Calculated properties

| formula | system | functional | remark | result |
|---|---|---|---|---|
| clean (110) surface of molybdenum | C atom (bonded to H and 2 C, and to 2 Mo of the surface) of intact adsorbed hexafluoroacetylacetone (enol), areal coverage of 0.89 per square nanometer | r2SCAN+rVV10 | - | carbon–hydrogen bond length 1.09 Å; C–C bond length 1.47 Å; smallest r(C–Mo) to a substrate atom 2.43 Å; distance from C to the farthest surface Mo atom bonded to it 2.49 Å; vertical position with respect to the top non-H surface atom prior to adsorption 2.1 Å |
| Al2O3(0001) (α phase, clean surface) | C atom (bonded to 3 H and C; 3.1 Å above the adsorbate-free surface's top heavy atom) of intact adsorbed Ru(EtCp)2, areal coverage of 0.73 per square nanometer | r2SCAN+rVV10 | - | carbon–hydrogen bond length 1.09 Å; C–C bond length 1.53 Å |
| α-cristobalite SiO2(101) slab with single (Q3) silanols at a coverage of 4.9 nm⁻² | C atom (in C5H5Mg; bonded to H, 2 C and Mg; one of 5 alike) of the adsorbed product of the step O-H* + MgCp2 → O-Mg(C5H5)* + CpH, areal coverage of 0.61 per square nanometer | r2SCAN+rVV10 | the product may have lower forms | carbon–hydrogen bond length 1.08 Å; C–C bond length 1.42 Å; carbon–magnesium bond length 2.32 Å; vertical position with respect to the top non-H surface atom prior to adsorption 3.1 Å |
| gaseous (hexafluoroacetylacetonato)(vinyltrimethylsilane)copper (Cu(hfac)(vtms)) | C atom (bonded to H, C, Si and Cu), free molecule | r2SCAN+rVV10 | - | carbon–hydrogen bond length 1.09 Å; C–C bond length 1.40 Å; carbon–silicon bond length 1.88 Å; carbon–copper bond length 1.96 Å |
| (0001) face of ruthenium with 25% of its hcp hollows filled by oxygen in a 2×2 superstructure | C atom (bonded to 2 H, O and C; one of 4 alike) of intact adsorbed Si(OEt)4, areal coverage of 0.99 per square nanometer | r2SCAN+rVV10 | - | carbon–hydrogen bond length 1.09 Å; carbon–oxygen bond length 1.47 Å; C–C bond length 1.51 Å; vertical position with respect to the top non-H surface atom prior to adsorption 1.9 Å |
| Ir(111)-(2×2) with 0.25 ML of O in fcc sites | C atom (bonded to 2 H and C, and to Ir of the surface; one of 2 alike) of intact adsorbed C2H4, areal coverage of 0.98 per square nanometer | r2SCAN+rVV10 | - | carbon–hydrogen bond length 1.08 Å; C–C bond length 1.40 Å; length of the C-Ir bond to the substrate 2.21 Å; vertical position with respect to the top non-H surface atom prior to adsorption 1.1 Å |
| clean (110) surface of tungsten | C atom (bonded to H and 2 C, and to 2 W of the surface; one of 2 alike) of intact adsorbed (2,4-dimethylpentadienyl)(ethylcyclopentadienyl)ruthenium, areal coverage of 0.88 per square nanometer | r2SCAN+rVV10 | partly dissociated, with a bond stretched by over 18% | carbon–hydrogen bond length 1.14 Å; C–C bond length 1.49 Å; smallest r(C–W) to a substrate atom 2.23 Å; distance from C to the farthest surface W atom bonded to it 2.36 Å; vertical position with respect to the top non-H surface atom prior to adsorption 1.9 Å |
| bare NiAl (110) substrate | C atom (bonded to 3 H and C; one of 4 alike) of intact adsorbed SiH3(NiPr2), areal coverage of 1.08 per square nanometer | r2SCAN+rVV10 | partly dissociated, with a bond stretched by over 18% | carbon–hydrogen bond length 1.09 Å; C–C bond length 1.52 Å; vertical position with respect to the top non-H surface atom prior to adsorption 3.4 Å |
| bare GaN (10-10) substrate | C atom (in C2H6ClSi; bonded to 3 H and Si; one of 2 alike) of reacted SiMe3Cl (split into C2H6ClSi (on Ga and N) and CH3 (on Ga)), areal coverage of 1.01 per square nanometer | r2SCAN+rVV10 | other products may be lower | carbon–hydrogen bond length 1.09 Å; carbon–silicon bond length 1.86 Å; vertical position with respect to the top non-H surface atom prior to adsorption 2.8 Å |
| hydroxylated monoclinic ZrO2(-111), with 4.5 bridging OH per nm² | C atom (in C6H6N; bonded to H and 2 C; one of 4 alike) of the adsorbed product of the step OH* + aniline → NHPh* + H2O, coverage 0.75 per nm² | r2SCAN+rVV10 | the product may have lower forms | carbon–hydrogen bond length 1.09 Å; smallest bonded C–C distance 1.39 Å; longest C–C bond length 1.41 Å; vertical position with respect to the top non-H surface atom prior to adsorption 2.0 Å |
| gaseous N,N'-diisopropylacetamidine (HiPr-amd) | C atom (bonded to H, N and 2 C; C-N 1.45 Å, C-C 1.52 to 1.53 Å), isolated molecule | r2SCAN+rVV10 | - | carbon–hydrogen bond length 1.10 Å |
| clean Si(100)-p(2×2) with buckled dimers | C atom (in C2H5; bonded to 2 H and C, and to Si of the surface) of reacted GaEt3 (split into C4H10Ga (on Si) and C2H5 (on Si)), areal coverage of 0.85 per square nanometer | r2SCAN+rVV10 | other products may be lower | carbon–hydrogen bond length 1.10 Å; C–C bond length 1.53 Å; length of the C-Si bond to the substrate 1.89 Å; vertical position with respect to the top non-H surface atom prior to adsorption 1.5 Å |
| gaseous bis(benzene)molybdenum (Mo(C6H6)2) | C atom (bonded to H, 2 C and Mo; one of 12 alike), free molecule | r2SCAN+rVV10 | - | carbon–hydrogen bond length 1.08 Å; C–C bond length 1.42 Å; carbon–molybdenum bond length 2.28 Å |
| hydroxylated monoclinic HfO2 (-111) facet with 2.3 terminal OH and 2.3 μ-OH groups per nm² | C atom (bonded to H, N and C; one of 2 alike) of intact adsorbed pyridine, areal coverage of 0.76 per square nanometer | r2SCAN+rVV10 | - | carbon–hydrogen bond length 1.08 Å; carbon–nitrogen bond length 1.35 Å; C–C bond length 1.38 Å; vertical position with respect to the top non-H surface atom prior to adsorption 1.4 Å |
| clean Ge(100)-p(2×2) with buckled dimers | C atom (bonded to H and 2 C; one of 5 alike) of intact adsorbed aniline, areal coverage of 0.78 per square nanometer | r2SCAN+rVV10 | - | carbon–hydrogen bond length 1.08 Å; C–C bond length 1.39 Å; vertical position with respect to the top non-H surface atom prior to adsorption 2.0 Å |
| gaseous pyrrole | C atom (bonded to H and 2 C; one of 2 alike), isolated molecule | r2SCAN+rVV10 | - | carbon–hydrogen bond length 1.08 Å; smallest bonded C–C distance 1.37 Å; longest C–C bond length 1.42 Å |
| (0001)-oriented β-Si3N4 with surface concentrations of 6.0 × 10¹⁴ NH2/cm² and 6.0 × 10¹⁴ NH/cm² | C atom (in C13H17HfO; bonded to H, 2 C and Hf; one of 8 alike) of the adsorbed product of the step N-H* + Hf(MeCp)2Me(OMe) → N-Hf(MeCp)2(OMe)* + CH4, areal coverage of 0.67 per square nanometer | r2SCAN+rVV10 | the product may have lower forms | carbon–hydrogen bond length 1.08 Å; smallest bonded C–C distance 1.41 Å; longest C–C bond length 1.42 Å; carbon–hafnium bond length 2.60 Å; vertical position with respect to the top non-H surface atom prior to adsorption 4.2 Å |
| bare CoSi2(111), ending in a Si-Co-Si trilayer | C atom (bonded to 3 H and N) of intact adsorbed MeNH2, coverage 0.91 per nm² | r2SCAN+rVV10 | - | carbon–hydrogen bond length 1.09 Å; carbon–nitrogen bond length 1.49 Å; vertical position with respect to the top non-H surface atom prior to adsorption 2.7 Å |
| gaseous tris(acetylacetonato)gallium (Ga(acac)3) | C atom (bonded to 3 H and C; one of 6 alike), free molecule | r2SCAN+rVV10 | - | carbon–hydrogen bond length 1.09 Å; C–C bond length 1.50 Å |
| gaseous triethoxyphosphine (P(OEt)3) | C atom (bonded to 3 H and C; one of 3 alike), isolated molecule | r2SCAN+rVV10 | - | carbon–hydrogen bond length 1.09 Å; C–C bond length 1.51 Å |
| gaseous tris(isopropylcyclopentadienyl)lanthanum (La(iPrCp)3) | C atom (bonded to 3 H and C; the lower in binding energy of 2 such; one of 4 alike), free molecule | r2SCAN+rVV10 | - | carbon–hydrogen bond length 1.09 Å; C–C bond length 1.53 Å |
| clean (111) surface of rhodium | C atom (bonded to 3 H and N) of intact adsorbed MeNH2, areal coverage of 1.01 per square nanometer | r2SCAN+rVV10 | - | carbon–hydrogen bond length 1.09 Å; carbon–nitrogen bond length 1.48 Å; vertical position with respect to the top non-H surface atom prior to adsorption 3.0 Å |
| NiSi(010) (clean surface, Pnma indexing, b = shortest axis) | C atom (bonded to H and C, and to Si of the surface; one of 2 alike) of intact adsorbed C2H2, areal coverage of 0.89 per square nanometer | r2SCAN+rVV10 | the thin slab distorts; the surface is metastable, as it has a lower form | carbon–hydrogen bond length 1.09 Å; C–C bond length 1.35 Å; length of the C-Si bond to the substrate 1.88 Å; vertical position with respect to the top non-H surface atom prior to adsorption 1.7 Å |
| gaseous methoxo(methyl)bis(methylcyclopentadienyl)zirconium (Zr(MeCp)2Me(OMe)) | C atom (bonded to 3 H and Zr), free molecule | r2SCAN+rVV10 | - | carbon–hydrogen bond length 1.09 Å; carbon–zirconium bond length 2.29 Å |